Calculated properties

GaNi2La2 (No. 65), (110) slab, t_film = 11.3 Å by DFT-LDA (remark: doubtful: it includes the strain energy of another functional's geometry) → surface energy γ 1.33 J m-2
Rh2CaSi2 (No. 139), (100) slab, t_film = 8.1 Å by r²SCAN → surface energy γ 1.78 J m-2
AuPd4Sc5 (No. 123), (101) slab, t_film = 12.8 Å by PET-OMat-S (machine-learned potential) → surface energy γ 1.40 J m-2
Bi2In3Ba (No. 12), (001) slab, t_film = 7.9 Å by r²SCAN+SOC → surface energy γ 0.29 J m-2